1. low-density amorphous InGaZnO4 (4.75 g/cm³), O atom (neighbours Ga at 1.84 Å (which has 4 O), Ga at 1.90 Å (4 O), In at 2.11 Å (4 O); 2.3 Å from the defect) at an O vacancy (charge +2; the missing O was bonded to 1 In and 2 Ga; nearest metals In at 2.5 Å, Ga at 2.6 Å, Ga at 2.8 Å, Zn at 3.3 Å and Zn at 3.3 Å), 1 eV broadening, energy scale calibrated to ZnO's measured peak: r2SCAN with a full core hole (remark: such values missed their lab check; a learned potential made the glass) O K-edge XANES onset energy at σ = 0.25 Mb 531.99 eV, center of gravity of the O K-edge absorption from 528 to 548 eV 538.63 eV, 1st peak energy in O K-XANES (of 3 peaks) 534.0 eV, O K-edge NEXAFS peak energy (2nd peak out of 3) 535.5 eV, energy of the 3rd of 3 absorption maxima at the oxygen K edge 538.8 eV
2. low-cristobalite SiO2(101) carrying 4.9 single silanol (≡Si–OH) sites per nm², etch step (*O)3SiBr + HF(g) → (*O)2SiBrF + *OH (HF breaking the Si-O back bond), 1.63 nm² cell: HSE06-D3(BJ)//r2SCAN+rVV10 (remark: not checked against measurements) adsorption energy ΔE_ads of the unreacted species (more negative = more strongly bound) -0.58 eV, E(product) − E(separated reactants) 0.76 eV, reaction energy from separated reactants to product at the most favorable site found -0.30 eV